Calculations on the Mössbauer hyperfine parameters of 193Ir in Sc2MgIr4In (P4/mmm, tetragonal) with r2SCAN yield a nuclear quadrupole splitting of Ir of 0.28 mm/s, a zz component of the Ir electric-field-gradient tensor in its principal axis system of 1.77 ×10²¹ V/m² and a quadrupole asymmetry parameter for iridium of 0.35.
With r2SCAN, we obtain for the Mössbauer hyperfine parameters of 197Au in Y3MgAu2 (P4/mmm, tetragonal) a nuclear quadrupole splitting of Au of -0.61 mm/s, a zz component of the Au electric-field-gradient tensor in its principal axis system of -5.77 ×10²¹ V/m² and a quadrupole asymmetry parameter for gold of 0.00.